Within r2SCAN meta-GGA, Sn-alloyed polar Pca2₁ ZrO2 with Sn on 3.12% of cation sites (fully relaxed, one Zr31SnO64 SQS, uniform switching through the tetragonal P4_2/nmc structure) (remark: not checked against measurements) is found to have a switching barrier E_b of 39.9 meV per formula unit, an end-point energy difference of the switching path (final minus initial) at fixed dopant arrangement of 0.1 meV per formula unit and a spontaneous polarisation along c, taken as half the switched charge of 50.3 μC cm⁻².
Within r²SCAN+rVV10, the reaction Mo(MeCp)(CO)2(NO) → C8H6MoNO3* + H* (by C-H scission; Mo(MeCp)(CO)2(NO) = dicarbonyl(methylcyclopentadienyl)(nitrosyl)molybdenum) on Cu2O(100) with 5.6 bridging OH/nm² (model of native copper oxide) (1.43 nm² periodic slab model) (remark: not checked against measurements) is found to have an annealed-surface reaction energy, separated reactants to adsorbed products of -0.34 eV.
Hf single atom on pristine 2D hexagonal bilayer SiO2, free-standing was studied in rev-vdW-DF2 on r²SCAN+rVV10 geometries (remark: the same calculation in r2SCAN+rVV10 missed its lab check; a lower state that displaces an atom of the sheet isn't counted), where its binding strength at the deepest site, measured from the isolated atom (positive if bound) equals 1.95 eV.
A silicon vacancy in zinc blende Si0.5Ge0.5 (ordered alloy, total magnetic moment 1 μB for q = +1 and 0 μB for q = 0) was studied in r2SCAN meta-GGA (remark: the spin is unsure; this method missed its lab check), where its trap level E_t − E_v (+/0) equals 0.02 eV and its trap depth E_c − E_t (+/0) equals 0.75 eV.
Within RPBE//rev-vdW-DF2, the reaction SiHCH3* → CH3* + SiH* on Si-terminated MnP-type RhSi(011) (axes b < a < c) (remark: not checked against measurements) is found to have a reaction energy with each species adsorbed separately of -0.12 eV.
anatase TiO2 ((100) film at +3% biaxial strain, space group Imma) was studied in r²SCAN+rVV10 (remark: not checked against measurements), where its oxygen character of the valence-band-edge states equals 0.97 and its fraction of Ti character at the bottom of the conduction band equals 0.98.
Within HSE06 (partly with r²SCAN force constants) + T-matrix and Boltzmann transport, Sb on Al's site in alpha-Al2O3 in R-3c (charge +2, no free-carrier scattering, averaged over directions) (remark: the same calculation in r2SCAN missed its lab check on dopants that give free carriers; the defect's scattering is probably a little low) is found to have a lattice thermal conductivity (LTC) with 1 × 10^17 defects/cm^3 at room temperature of 37.3 W m⁻¹ K⁻¹, a k_L (300 K, defect conc. 1e18 cm⁻³) of 37.1 W m⁻¹ K⁻¹, a lattice heat conductivity for 1 × 10¹⁹ defects per cubic centimeter at room temperature of 35.6 W m⁻¹ K⁻¹, a lattice thermal conductivity at room temperature for a defect concentration of 1 × 10²⁰ cm⁻³ of 27.4 W m⁻¹ K⁻¹ and a κ_lat(300 K) at a defect concentration of 1×10²¹ cm⁻³ of 13.5 W m⁻¹ K⁻¹.
The reaction Fe* + 2 Cl* + 2 PMe3(g) → Fe vacancy + FeCl2(PMe3)2(g) at a top Fe atom (originally bonded to 5 Cl) on FeCl2(10-14) (1.50 nm² cell) was studied in r²SCAN+rVV10 (remark: not checked against measurements; includes a rearrangement of the surface; the vacancy's form may be peculiar to r2SCAN+rVV10), where its overall reaction energy per atom removed equals -0.39 eV.
A germanium atom occupying a dysprosium lattice site in cubic Dy2O3 (substitutional 8a site bonded to 6 O, mean bond length at the site 2.28 Å, chemical-potential limit that minimises the formation energy, μ_Ge − μ_Ge(elemental) = 0 eV, μ_Dy − μ_Dy(elemental) = -4.83 eV) was studied in r²SCAN with HSE06 band edges (remark: the guest's 4f shell is frozen; not checked against measurements), where its formation energy at the VBM for charge state +1 equals -1.71 eV, its formation energy at the VBM for charge state 0 equals 2.46 eV, its formation energy at the VBM for charge state -1 equals 5.46 eV and its defect formation energy at mid-gap equals 1.02 eV.
tetragonal (P42/nmc) Hf0.5Zr0.5O2 co-doped with 6.25 at.% Lu and 6.25 at.% Ta (cation basis) (zero external stress, random alloy modelled by one Hf14Zr14Lu2Ta2O64 SQS) was studied in r²SCAN+rVV10 (remark: not checked against measurements), where its shortest axis of the pseudocubic unit cell equals 5.068 Å, its intermediate pseudocubic lattice parameter equals 5.075 Å and its maximum pseudocubic lattice parameter equals 5.192 Å.
An aluminum atom occupying a silicon lattice site in 3C-SiC in F-43m (q = -1, defect density 1×10²⁰ cm⁻³, without phonon-carrier scattering) was studied in r²SCAN + T-matrix and Boltzmann transport (remark: this method missed its lab check on dopants that give free carriers; the defect's scattering is probably a little low), where its lattice thermal conductivity κ_L at room temperature including only the force-constant perturbation of the defect equals 432 W m⁻¹ K⁻¹.
the gas-phase reaction Si5H12 + H2O → Si(SiH3)3(OH) + SiH4 was studied in ωB97M(2)//PBE0-D3(BJ) (remark: not checked against measurements; the barrier from the reactants' complex may be much higher), where its one-step activation enthalpy at 298 K relative to the separated reactants equals 185.6 kJ/mol.